Computed values

[r²SCAN] tetragonal Ta₅Ge₃ in I4/mcm, sulfur in an interstitial position: volume change on inserting one S atom = 19.1 Å^3, M_tot(host cell + one S atom) − M_tot(host cell) = 0.00 Bohr magnetons